Calculated properties

We ran RPBE on rescaled r²SCAN geometries on an isolated 0.65 nm thick (0001) slab of Os (P6₃/mmc) (thickness: 3 atomic layers, adsorbate: O (ordered, top side only), coverage: 7.7 atoms/nm²) (remark: this method missed its lab check on elements' work functions) and found that its average work function of the top and bottom surfaces is 5.22 eV.

We ran transition-state theory with Eckart tunneling on CCSD(T)//ωB97X-D3(BJ) on the oxidative addition MoCl₄(g) + GeH₄(g) → MoH(GeH₃)Cl₄(g) (remark: the same calculation in ωB97M-V missed its lab check on rates; part of the path wasn't followed, so the barrier may be higher; needs a change of spin, so may be far slower; may be far slower at low pressure; a path in another spin may be far faster; its basis overbinds saddles with such heavy atoms, so the barrier is probably too low) and found that its log10 k (k in cm³ molecule⁻¹ s⁻¹, 100 °C, singlet path, high-pressure limit) is -29.4, its log10 k (k in cm³ molecule⁻¹ s⁻¹, 200 °C, singlet path, high-pressure limit) is -26.0, its log10 k (k in cm³ molecule⁻¹ s⁻¹, 300 °C, singlet path, high-pressure limit) is -23.8 and its log10 k (k in cm³ molecule⁻¹ s⁻¹, 400 °C, singlet path, high-pressure limit) is -22.2.

We ran r²SCAN molecular dynamics on one impact of a neutral 5 eV F atom on fluorinated m-HfO₂(1̄11) slab with F coverage of 18.3 nm⁻² (incidence normal to the surface, impact site 0.1 Å from the uppermost Hf atom, passing 0.54 Å from F sitting 1.8 Å above the top and 0.10 Å from Hf sitting at the top, target at 0 K) (remark: the total energy wasn't well conserved; one trajectory, not a mean) and found that its energy of the most energetic O recoil in the target is 0.64 eV, its energy of the most energetic Hf recoil in the target is 0.25 eV and its energy of the most energetic F recoil in the target is 3.02 eV.

We ran r2SCAN on a S atom occupying a N lattice site adjacent to a Sc atom occupying an Al lattice site (SN–ScAl) in wurtzite AlN (ground-state configuration in each charge state) (remark: not checked against measurements) and found that its E(1+/0) - E_VBM is 4.30 eV, its ∂(ε(+1/0) − E_VBM)/∂P is 7 meV/GPa and its pressure coefficient of E_C − ε(+1/0) is 35 meV/GPa.

When a Zn atom (bonded to 4 O; 2.79 Å from the defect) at interstitial H (charge +1; as a hydroxyl; nearest metals Zn at 2.4 Å, Zn at 2.5 Å, Zn at 2.6 Å, Zn at 2.7 Å and In at 2.7 Å) in amorphous In-Zn oxide (In:Zn = 1:2) is calculated with r2SCAN (remark: such values missed their lab check; a learned potential made the glass), the C_Q(⁶⁷Zn) is -11.7 MHz and the EFG asymmetry parameter η is 0.65.

When the reaction Ni(tmeda)Cl2* → NiCl2* + tmeda* on Al/Ni-terminated NiAl(110) precovered with 11.0 H per nm² (1.64 nm² cell, tmeda: tetramethylethylenediamine) is calculated with optB88-vdW//rev-vdW-DF2 (remark: the same calculation in rev-vdW-DF2 missed its lab check on clean surfaces' barriers; any barrier to entering the layer is left out; only an estimate, as no saddle converged), the apparent activation energy relative to the gas-phase reactant is -1.40 eV.

When an O atom (bonded to 4 In; 2.79 Å from the defect) at an O vacancy with one H 2.5 Å away (charge -1; as H on metal; the missing O was bonded to 3 In; the metals nearest to the vacant site are In at 1.7 Å, In at 2.0 Å, In at 2.5 Å, In at 3.3 Å and In at 4.0 Å) in In₂O₃ (amorphous) is calculated with LAK on r²SCAN geometries (remark: such values missed their lab check; a learned potential made the glass; it may ionize in a larger cell; metals trap two of the electrons, and in HSE06 such forms are almost never as stable as charge +1), the NQCC C_Q for ¹⁷O is -1.80 MHz.

We ran r²SCAN+rVV10 on one Sc atom on free-standing pristine monolayer GaSe (where it lands, in a periodic sheet of 64 atoms) and found that its HOMO energy relative to the vacuum level on the atom's side is -4.98 eV and its LUMO energy referenced to vacuum at the atom-bearing face is -4.13 eV.